## MgAg5Au5 in P-1
r2SCAN meta-GGA results
nearest neighbours (Ag–Au): 2.78 Å
nearest neighbours (Au–Au): 2.78 Å
nearest neighbours (Mg–Au): 2.79 Å
nearest neighbours (Ag–Ag): 2.81 Å

## BaSr3In2 in Pmc21
r2SCAN meta-GGA results
elastic constant (C44): 6.6 GPa
elastic constant (C55): 11.9 GPa
elastic constant (C66): 16.3 GPa

## Rb2PbPu3O12 in R-3m
r²SCAN shifted to the HSE06 gap results
onset of direct absorption at 1 per μm: 2.79 eV
calculated onset above band gap: 0.02 eV
onset of direct absorption at 10 per μm: 2.79 eV
direct absorption at 589 nm: 0.00 per μm
efficiency of an ideal solar cell 0.5 μm thick by direct absorption: 6.9 %

## GaF2 in C2/c
r2SCAN meta-GGA results
bulk over shear modulus: 1.48
longitudinal sound speed: 4.11 km/s
transverse sound speed: 2.45 km/s
mean sound speed: 2.72 km/s
Debye temperature: 341 K
minimum lattice thermal conductivity: 0.89 W/(m K)

## BaMn3(PO4)3 in Imma
HSE06 hybrid DFT results
sizes of the largest moments within atomic spheres (Mn): 4.26 μB

## Ba3Cu4Al4 in I-43m
r2SCAN meta-GGA results
reflectance (450 nm): 49 %
reflectance (550 nm): 51 %
reflectance (633 nm): 57 %
reflectance (650 nm): 56 %

## MgZnS2 in R3m
r²SCAN shifted to the HSE06 gap results
refractive index at 589 nm (across c): 2.20
refractive index at 589 nm (along c): 2.18

## Fe2CoGa in P4/mmm
r2SCAN meta-GGA results
nearest neighbours (Co–Ga): 2.55 Å
nearest neighbours (Fe–Fe): 2.55 Å

## YCu2ScO4 in P-3m1
r2SCAN meta-GGA results
nearest neighbours (Cu–O): 1.81 Å
nearest neighbours (Sc–O): 2.17 Å
nearest neighbours (Y–O): 2.24 Å

## Rb3PaU2Te6 in C2/m
r²SCAN+rVV10 results
nearest neighbours (Pa–Te): 3.15 Å
nearest neighbours (U–Te): 3.17 Å
nearest neighbours (Rb–Te): 3.60 Å

## trigallium heptachloride (Ga3Cl7) in Pna2_1
r²SCAN+rVV10 results
hole mass (along a): 2.7 m_e
hole mass (along b): 3.3 m_e
hole mass (along c): 3.3 m_e

## Cs3Au2Br11 in P2_1/c
r²SCAN+rVV10 results
mean Bader charge (Cs): 0.85 e
mean Bader charge (Au): 0.52 e
mean Bader charge (Br): -0.33 e

## Li3InH6 in P2_1/c
r²SCAN + spin-orbit coupling results
valence spin splitting: 0.00 meV
valence spin splitting coefficient α: 0.00 eV Å
conduction spin splitting: 0.00 meV
conduction spin splitting coefficient α: 0.00 eV Å

## BaPdAu11 in C2/m
r2SCAN meta-GGA results
nearest neighbours (Au–Au): 2.73 Å
nearest neighbours (Pd–Au): 2.79 Å
nearest neighbours (Ba–Au): 3.32 Å

## BaLa2F8 in P4/mmm
r2SCAN meta-GGA results
volume: 19.0 Å³ per atom

## Y12Al7As in I4/mcm
r2SCAN meta-GGA results
nearest neighbours (Al–Al): 2.76 Å
nearest neighbours (Y–Al): 3.00 Å
nearest neighbours (Y–As): 3.02 Å

## TlNpSe2Cl in P21/m
r²SCAN+rVV10 results
mean Bader basin volume (Tl): 31.0 Å³
mean Bader basin volume (Np): 20.1 Å³
mean Bader basin volume (Se): 33.7 Å³
mean Bader basin volume (Cl): 33.7 Å³

## Bi2NiTiO6 in P21/c
r²SCAN+U results
nearest neighbours (Ti–O): 1.98 Å
nearest neighbours (Ni–O): 2.08 Å
nearest neighbours (Bi–O): 2.27 Å

## BaMn(PO4)2 in P-3
r²SCAN+U results
quadrupole coupling size (Mn): 7.68 MHz
highest NQR line (Mn): 2.30 MHz
field gradient Vzz (P): -2.15 ×10²¹ V/m²
field gradient's asymmetry (P): 0.00

## SrPdAl6 in P4/mmm
r2SCAN meta-GGA results
permittivity at 633 nm (ε1): 3.9
permittivity at 633 nm (ε2): 19

## NbPd6Ga in P4/mmm
r2SCAN meta-GGA results
bulk modulus: 193 GPa

## GdLuCu2O2Te2 in P4mm
r2SCAN meta-GGA results
field gradient Vzz (O): -0.83 ×10²¹ V/m²
field gradient's asymmetry (O): 0.33
quadrupole coupling size (O): 0.512 MHz
highest NQR line (O): 0.151 MHz

## Mg2Ag5Au5 in C2/m
r2SCAN meta-GGA results
formation energy: -0.22 eV per atom

## plutonium trichloride (PuCl3) in P6_3/m
r2SCAN meta-GGA results
energy above hull: 0.0 meV/atom
cohesive energy: 4.24 eV/atom
density: 5.71 g/cm³
formation energy with spin-orbit coupling: -2.430 eV/atom
measured: density = 5.7 g/cm³ (hexagonal, 293 K), formation enthalpy = -2.493 eV/atom (298 K)